Computed values

formula, space group, functional, result
PbIn2SnCl6, R3, r2SCAN+rVV10 shifted to the HSE06 gap, refractive index at long wavelengths 2.19; electronic permittivity 4.81; refractive index at 589 nm 2.32; birefringence at long wavelengths 0.107; birefringence at 589 nm 0.166; Abbe number 12
MgRhOsO6, P4_2nm, r2SCAN meta-GGA, electron density of states mass 2.7 m_e; effective density of conduction states at 300 K 1.1e+20 per cm³; distance to the next conduction band of its spin 0.00 eV; hole mass 3.0 m_e; hole density of states mass 3.3 m_e; effective density of valence states at 300 K 1.5e+20 per cm³
FrNp2F8, C2/m, r2SCAN+U, "sizes of spin moments (with spin-orbit coupling, Np) 2.96 μB; net spin moment (with spin-orbit coupling) 6.74 μB per formula unit"
Ca6AuN3Br2, P-3m1, r2SCAN meta-GGA, electron mass (in the ab plane) 0.20 m_e